Calculated properties

GaAl7N8 (Cm), Ag_Al, ordered compound, not a random alloy, Wyckoff site 2a, 4 × N at d_avg = 1.90 Å | G0W0@r²SCAN + r²SCAN relaxation energies (remark: less sure for a partly filled d or f shell; the host's gap may be too narrow; not converged with the cell's size; not checked against measurements) | charge-state transition level (2-/-) referenced to the VBM 2.77 eV
Ca and Sn co-doped wurtzite AlN (8.33% and 8.33% of cation sites, respectively), stress-free, single Al40Ca4Sn4N48 special quasirandom structure, lowest-barrier path found without constraints for polarization reversal in 48 formula units | r²SCAN (remark: not checked against measurements) | polarization reversal barrier 74.9 meV per formula unit
interstitial O in the near-interface region of the Al2O3/GaN(0001) system, 2.2 Å into the GaN from interface 1, the Ga face, (0001), of GaN against Al2O3, bonded to 4 Ga at charge +2, bonded to 3 Ga at charge -2 | r²SCAN (remark: one site in one model; a metastable level in HSE06; not converged with the cell's size; the same calculation in HSE06 missed its lab check) | ε(-1/-2) − E_VBM, GaN 1.41 eV
dissociation of adsorbed CH3OH into adsorbed CH2OH and H on N(CH3)2-precovered Mo(321) (3.6 N(CH3)2 per nm²), in-plane cell area 1.11 nm² | optB88-vdW//rev-vdW-DF2 (remark: not checked against measurements) | energy of reaction with all species adsorbed separately -0.11 eV